Computed values

When interfacial S occupying As or P lattice sites in the In₀.₅Al₀.₅As/InP(001) heterostructure (1.43×10¹⁴ cm⁻²) is calculated with r²SCAN, the E(solute at interface) − E(solute in bulk InP) is 0.00 eV, the E(solute at interface) − E(solute in bulk In₀.₅Al₀.₅As) is -0.07 eV and the dopant energy in bulk In₀.₅Al₀.₅As relative to bulk InP is 0.07 eV.
We ran r²SCAN+rVV10 on NbAs₂(001) (C2/m)/Ag₃PO₄(110) (P-43n) (remark: this method failed a lab check: work of separation) and found that its interfacial work of separation is 2.68 J m-2.
We ran r²SCAN+rVV10 on SiC(110) (F-43m)/LiAlGe(110) (F-43m) and found that its interfacial work of separation is 2.35 J m-2, its minimum interfacial distance is 2.05 Å and its interface dipole potential is 0.78 eV.
When Im-3m Na(110) on R-3m Bi2Se3(0001) is calculated with r²SCAN+rVV10 with HSE06 band edges (remark: this method failed a lab check: a barrier's change between two metals on one substrate), the barrier height Φ_Bp is 1.46 eV.
When a film of CuInTe₂(110) (I-42d) on ZnTe(110) (F-43m) is calculated with HSE (remark: this method missed its lab check), the conduction-band offset (CuInTe₂ minus ZnTe) is -0.78 eV.
We ran r²SCAN+rVV10 with HSE06 band edges on the W(110)/In₂O₃(11−20) (corundum structure) interface and found that its barrier height Φ_Bn is -0.80 eV.
We ran r²SCAN on a GdB₆/Ge(100) stack and found that its interfacial energy σ is 0.82 J m-2.
We ran r²SCAN+rVV10 with HSE06 band edges on Ia-3 Lu2O3(110) on Fm-3m PbS(110) and found that its valence-band offset (Lu₂O₃ minus PbS) is -2.47 eV.
We ran r²SCAN on carborundum (P63mc (4H)) (remark: a coarse k-mesh leaves it low) and found that its high-frequency dielectric constant is 6.6.
We ran r²SCAN+rVV10 on ZnGeP₂(110) (I-42d)/CuAlS₂(110) (I-42d) and found that its interfacial work of separation is 1.71 J m-2, its minimum distance across the interface is 2.22 Å and its interface dipole energy is -0.02 eV.
When the Co(0001)/YAlO₃(100) (orthorhombic perovskite structure) interface is calculated with r²SCAN+rVV10 (remark: this method failed a lab check: a work of adhesion's change between two substrates), the interfacial work of separation is 1.38 J m-2, the W_adh (upper limit 2 × metal surface energy) is 1.38 J m-2 and the contact angle (CA) is 117 deg.
When monolayer InSe on Sb(0001) is calculated with r²SCAN+rVV10 with HSE06 band edges (remark: this method failed a lab check: a barrier's change between two contacts, against spectra), the barrier height Φ_Bn is 0.469 eV and the barrier height Φ_Bp is 1.943 eV.
When crystalline HfWC₂ on top of ZrO₂, with 4.5 O/nm² at the interface is calculated with r²SCAN with HSE06 band edges (remark: a learned potential made the glass; doubtful), the barrier height Φ_Bp is 4.053 eV.
When V₂Se₉(110) (C2/c)/VFeSb(100) (F-43m) is calculated with r²SCAN+rVV10, the interfacial work of separation is 2.26 J m-2, the minimum interfacial distance is 2.28 Å and the interface dipole potential is 1.34 eV.
When R-3m Sb(0001) on C2/c GdNbO4(010) is calculated with r²SCAN+rVV10 (remark: this method failed a lab check: work of separation), the interfacial work of separation is 0.36 J m-2.
When V3Ge on BP(110) is calculated with r²SCAN with HSE06 band edges (remark: this method failed its lab check), the barrier height Φ_Bn is 1.29 eV and the barrier height Φ_Bp is 0.66 eV.
When Rb₂PtC₂(10-10) (P-3m1)/ZrS₃(001) (P2₁/m) is calculated with r²SCAN+rVV10, the interfacial work of separation is 0.37 J m-2, the minimum interfacial distance is 3.33 Å and the interface dipole potential is -2.47 eV.
We ran a dielectric-dependent hybrid+SOC on the interface of BaTiO₃ with K₀.₅Ag₀.₅Ta₀.₅Nb₀.₅O₃ (substrate: K₀.₅Ag₀.₅Ta₀.₅Nb₀.₅O₃(001)) and found that its valence-band offset (BaTiO₃ minus K₀.₅Ag₀.₅Ta₀.₅Nb₀.₅O₃) is 0.003 eV, its calculated E_g(BaTiO₃) is 3.199 eV and its calculated E_g(K₀.₅Ag₀.₅Ta₀.₅Nb₀.₅O₃) is 3.114 eV.
When F-43m GaP(110) on F-43m GaAs(110) is calculated with r²SCAN+rVV10, the valence-band offset (GaP minus GaAs) is -0.53 eV.
When a NiGe/β-Ga₂O₃(001) stack is calculated with r²SCAN, the interfacial energy σ is 0.79 J m-2.
We ran r²SCAN+rVV10 on TaO₂(100) (P4₂/mnm)/BN(0001) (P6₃/mmc) and found that its minimum interfacial distance is 3.01 Å and its interface dipole potential is 0.00 eV.
When the interface of β-In₀.₂₅Ga₁.₇₅O₃ with β-Al₀.₇₅In₀.₂₅GaO₃ (substrate: β-Al₀.₇₅In₀.₂₅GaO₃(010)) is calculated with a dielectric-dependent hybrid+SOC (remark: this method failed a lab check: barrier for holes), the valence-band offset (β-In₀.₂₅Ga₁.₇₅O₃ minus β-Al₀.₇₅In₀.₂₅GaO₃) is -0.030 eV.
When crystalline TaN on top of Al₂O₃, with 4.5 O/nm² at the interface is calculated with r²SCAN (remark: a learned potential made the glass), the work function of the separated electrode is 6.131 eV.
We ran HSE on Pd(001) contact on GaN(0001) with N replaced by C at the interface (1.42×10¹⁴ cm⁻²) (remark: the cell has a built-in field; a lone dopant may differ; an idealized interface; the same calculation in r2SCAN failed its lab check on Si and Ge) and found that its electron Schottky barrier height is 1.79 eV and its φ_B,p is 1.40 eV.